DFT results

K2TlAsCl6 [R3], ε_biax = +0.8% in the (11-20) plane
functional: DD-RSH-CAM
remark: doubtful: the cells may differ in a second way, such as a distortion that only some of them made, so their differences needn't come from the stated change
calculated direct band gap: 4.248 eV

HgF2 [P3m1]
functional: DFT-HSE06
calculated direct band gap: 2.389 eV